Calculated properties

bare Ru(0001), methoxo(methyl)bis(methylcyclopentadienyl)hafnium adsorbed on a full inhibitor layer of butanethiol (bound by BuSH → C4H9S* + ½ H2; 5.7 per nm²), 1.57 nm² cell, gas at 10 Pa | transition-state theory on r²SCAN+rVV10 (remark: not checked against measurements; with estimated vibrations) | log₁₀ of the equilibrium fractional surface coverage of the undissociated molecule at 250 °C, reactions excluded -10.1
methylated amorphous SiO₂ with 2.8 Si-CH₃/nm² and 1.4 OH/nm² (model of SiOCH), tricarbonyl(trimethylenemethane)ruthenium adsorbed on a full inhibitor layer of butyltrihydroxysilane (bound by Si(nBu)(OH)3 → SiC4H11O3* + H*; 2.8 per nm²), less one molecule per cell,, 1.45 nm² cell, gas at 10 Pa | transition-state theory on HSE06-D3(BJ)//r²SCAN+rVV10 (remark: not checked against measurements; one patch of a glass that a learned potential made; the slab may have a lower form; with estimated vibrations) | log₁₀ of the equilibrium fractional surface coverage of the undissociated molecule at 250 °C, reactions excluded -6.7
bare W(110), HfCl4 adsorbed on a full inhibitor layer of 1,3-dimethylimidazol-2-ylidene (bound by IMe → C5H7N2* + ½ H2; 3.4 per nm²), less one molecule per cell,, 1.48 nm² cell, gas at 10 Pa | transition-state theory on r²SCAN+rVV10 (remark: not checked against measurements; a better pose may have been missed; with estimated vibrations) | log₁₀ of the equilibrium fractional surface coverage of the undissociated molecule at 250 °C, reactions excluded -7.1
amorphous Si₃N₄ surface with 4.3 NH₂ nm⁻² and 4.3 NH nm⁻², WF6 adsorbed on a full inhibitor layer of acetylacetone (enol) (bound by Hacac + NH2* → C5H7O2* + NH3; 3.4 per nm²), 1.16 nm² cell, gas at 10 Pa | transition-state theory on r²SCAN+rVV10 (remark: not checked against measurements; one patch of a glass that a learned potential made; the slab has a lower form; with estimated vibrations) | log₁₀ of the equilibrium fractional surface coverage of the undissociated molecule at 400 °C, reactions excluded -10.0